α-cristobalite SiO2(101) surface with 4.9 single silanol groups/nm², reaction O-W(NtBu)2(NMe2)* + H2O + H2O → O-W(NtBu)2(OH)* + HNMe2 + H2O (co-reactant's ligand exchange; following O-H* + W(NtBu)2(NMe2)2 → O-W(NtBu)2(NMe2)* + HNMe2; the grafted W is bonded to one O of the surface), 1.63 nm² cell by r2SCAN+rVV10 => product bond length r(W–O) for the newly formed bond 1.90 Å